Calculated properties

We ran r²SCAN on Al2PdRh (space group #225) and found that its mean ε2 of the transitions between bands from 800 to 2500 nm is 9.9, its mean absorption of a small sphere in water from 700 to 1350 nm is 6.6 μm² per μm³ and its mean absorption of a small sphere in water from 400 to 700 nm is 29.6 μm² per μm³.
We ran r²SCAN on Mg4NbRh5 (space group P4/m) and found that its mean ε2 of the transitions between bands from 800 to 2500 nm is 38.1, its mean absorption of a small sphere in water from 700 to 1350 nm is 5.9 μm² per μm³ and its mean absorption of a small sphere in water from 400 to 700 nm is 13.6 μm² per μm³.
When Ta2NbRh (space group Fm-3m) is calculated with r²SCAN, the mean ε2 of the transitions between bands from 800 to 2500 nm is 59.9, the mean absorption of a small sphere in water from 700 to 1350 nm is 2.8 μm² per μm³ and the mean absorption of a small sphere in water from 400 to 700 nm is 8.1 μm² per μm³.
When Sn3Li8Na4Sb (space group #186) is calculated with r²SCAN, the mean ε2 of the transitions between bands from 800 to 2500 nm is 8.1, the mean absorption of a small sphere in water from 700 to 1350 nm is 6.9 μm² per μm³ and the mean absorption of a small sphere in water from 400 to 700 nm is 11.2 μm² per μm³.
When TaC (space group #194) is calculated with r2SCAN+rVV10, the mean ε2 of the transitions between bands from 800 to 2500 nm is 69.7, the mean absorption of a small sphere in water from 700 to 1350 nm is 3.3 μm² per μm³ and the mean absorption of a small sphere in water from 400 to 700 nm is 24.7 μm² per μm³.
When Nb2ON2F (space group #12) is calculated with r²SCAN, the mean ε2 of the transitions between bands from 800 to 2500 nm is 3.3, the mean absorption of a small sphere in water from 700 to 1350 nm is 8.2 μm² per μm³ and the mean absorption of a small sphere in water from 400 to 700 nm is 9.1 μm² per μm³.
When Sn4InSb7 (space group #156) is calculated with r2SCAN+rVV10, the mean ε2 of the transitions between bands from 800 to 2500 nm is 119.3, the mean absorption of a small sphere in water from 700 to 1350 nm is 1.3 μm² per μm³ and the mean absorption of a small sphere in water from 400 to 700 nm is 6.0 μm² per μm³.
When YGe4 (space group Cmmm) is calculated with r²SCAN, the mean ε2 of the transitions between bands from 800 to 2500 nm is 51.2, the mean absorption of a small sphere in water from 700 to 1350 nm is 2.6 μm² per μm³ and the mean absorption of a small sphere in water from 400 to 700 nm is 10.3 μm² per μm³.
We ran r²SCAN on Cd2Hg15Cs2 (space group #166) and found that its mean ε2 of the transitions between bands from 800 to 2500 nm is 28.4, its mean absorption of a small sphere in water from 700 to 1350 nm is 4.9 μm² per μm³ and its mean absorption of a small sphere in water from 400 to 700 nm is 14.4 μm² per μm³.
We ran r²SCAN on ReAlO4 (space group #65) and found that its mean ε2 of the transitions between bands from 800 to 2500 nm is 4.2, its mean absorption of a small sphere in water from 700 to 1350 nm is 4.2 μm² per μm³ and its mean absorption of a small sphere in water from 400 to 700 nm is 3.5 μm² per μm³.
When Li3CuS8 (space group Pc) is calculated with r²SCAN, the mean ε2 of the transitions between bands from 800 to 2500 nm is 8.8, the mean absorption of a small sphere in water from 700 to 1350 nm is 16.1 μm² per μm³ and the mean absorption of a small sphere in water from 400 to 700 nm is 8.4 μm² per μm³.
We ran r²SCAN on Ca5Sm2Rh (space group C2/m) and found that its mean ε2 of the transitions between bands from 800 to 2500 nm is 26.8, its mean absorption of a small sphere in water from 700 to 1350 nm is 7.6 μm² per μm³ and its mean absorption of a small sphere in water from 400 to 700 nm is 41.5 μm² per μm³.
We ran r²SCAN on AlPd2Sr2 (space group #71) and found that its mean ε2 of the transitions between bands from 800 to 2500 nm is 36.7, its mean absorption of a small sphere in water from 700 to 1350 nm is 6.0 μm² per μm³ and its mean absorption of a small sphere in water from 400 to 700 nm is 34.8 μm² per μm³.
We ran r²SCAN on La3Zn2N3 (space group I4/mmm) and found that its mean ε2 of the transitions between bands from 800 to 2500 nm is 11.8, its mean absorption of a small sphere in water from 700 to 1350 nm is 8.9 μm² per μm³ and its mean absorption of a small sphere in water from 400 to 700 nm is 22.3 μm² per μm³.
We ran r²SCAN on IrRh2 (space group #71) and found that its mean ε2 of the transitions between bands from 800 to 2500 nm is 79.0, its mean absorption of a small sphere in water from 700 to 1350 nm is 1.6 μm² per μm³ and its mean absorption of a small sphere in water from 400 to 700 nm is 6.3 μm² per μm³.
We ran r²SCAN on In2Ir (space group #70) and found that its mean ε2 of the transitions between bands from 800 to 2500 nm is 28.9, its mean absorption of a small sphere in water from 700 to 1350 nm is 8.1 μm² per μm³ and its mean absorption of a small sphere in water from 400 to 700 nm is 18.4 μm² per μm³.
We ran r2SCAN+rVV10 on Ba2Ni2Ir (space group R-3m) and found that its mean ε2 of the transitions between bands from 800 to 2500 nm is 22.0, its mean absorption of a small sphere in water from 700 to 1350 nm is 7.0 μm² per μm³ and its mean absorption of a small sphere in water from 400 to 700 nm is 19.1 μm² per μm³.
When IrLaCa2Sr (space group #63) is calculated with r²SCAN, the mean ε2 of the transitions between bands from 800 to 2500 nm is 31.1, the mean absorption of a small sphere in water from 700 to 1350 nm is 7.5 μm² per μm³ and the mean absorption of a small sphere in water from 400 to 700 nm is 37.6 μm² per μm³.
When Re2W5Ti (space group #166) is calculated with r²SCAN, the mean ε2 of the transitions between bands from 800 to 2500 nm is 57.4, the mean absorption of a small sphere in water from 700 to 1350 nm is 4.3 μm² per μm³ and the mean absorption of a small sphere in water from 400 to 700 nm is 10.3 μm² per μm³.
We ran r²SCAN on Ir3ScB (space group #221) and found that its mean ε2 of the transitions between bands from 800 to 2500 nm is 16.4, its mean absorption of a small sphere in water from 700 to 1350 nm is 4.6 μm² per μm³ and its mean absorption of a small sphere in water from 400 to 700 nm is 7.5 μm² per μm³.
When NbTi5C6 (space group #12) is calculated with r²SCAN, the mean ε2 of the transitions between bands from 800 to 2500 nm is 9.7, the mean absorption of a small sphere in water from 700 to 1350 nm is 6.3 μm² per μm³ and the mean absorption of a small sphere in water from 400 to 700 nm is 9.4 μm² per μm³.
We ran r²SCAN on Ir6Sr4O19 (space group #197) (wavelength: 633, thickness: 10) and found that its mean ε2 of the transitions between bands from 800 to 2500 nm is 21.9.
We ran r²SCAN on Ta2Zn3Al14Ge (space group P4/nmm) and found that its mean ε2 of the transitions between bands from 800 to 2500 nm is 107.8, its mean absorption of a small sphere in water from 700 to 1350 nm is 2.0 μm² per μm³ and its mean absorption of a small sphere in water from 400 to 700 nm is 8.4 μm² per μm³.
When Ir6RuV (space group #212) is calculated with r²SCAN, the mean ε2 of the transitions between bands from 800 to 2500 nm is 100.4, the mean absorption of a small sphere in water from 700 to 1350 nm is 2.1 μm² per μm³ and the mean absorption of a small sphere in water from 400 to 700 nm is 6.9 μm² per μm³.